At the r2SCAN+D4 level, Nb3Ir (Pm-3n) shows a compressional wave velocity vp of 5.79 km/s, a speed of sound (shear) of 3.12 km/s and a Debye characteristic temperature of 400 K. Experimentally, it has a Debye temperature of 409 K (A15).
According to revPBE+D3, MnGeO3 (Pbca) (remark: D3 may have made this false) has a compressional wave velocity vp of 5.55 km/s, a speed of sound (shear) of 2.85 km/s and a Debye characteristic temperature of 411 K. In the lab, it shows a Debye temperature of 230 K (orthopyroxene (enstatite type), calorimetric, from heat capacity between 15.6 and 29 K). In the lab, MnGeO3 (ilmenite structure, R-3) shows a longitudinal speed of sound of 6.96 km/s (polycrystal) and a transverse speed of sound of 3.61 km/s (polycrystal).